First-principles data

Calculations on the (10-14) facet of NaYbSe2 (sodium ytterbium selenide) [R-3m] with r²SCAN+rVV10 yield a surface energy γ of 0.55 J/m^2.